Simulation summary

When hexagonal TaSSe (P-6m2, #187) is calculated with DFT-LDA, the DOS near E_F (about ±0.2 eV) is 0.787 states/eV per atom.
When orthorhombic Ga2AlPAs2 (Imm2, #44) (ε_biax = +1% in the (001) plane) is calculated with GGA-PBE, the a-axis length is 4.045 angstrom, the unit-cell parameter b is 12.13 angstrom, the c is 5.607 angstrom, the crystal density is 4.190 g/cm³, the mean NN distance is 2.432 angstrom and the minimum first-shell distance around P is 2.403 angstrom.
We ran WC on tetragonal MgS3 (P-42_1m, #113) and found that its lowest zone-centre optic mode frequency (negative when imaginary) is 47.94 1/cm.
When monoclinic TaWMo6 (Pm, #6) ((001) plane strained biaxially by +1%, remaining dimensions unchanged) is calculated with AM05, the DOS near E_F (about ±0.2 eV) is 0.543 states/eV per atom.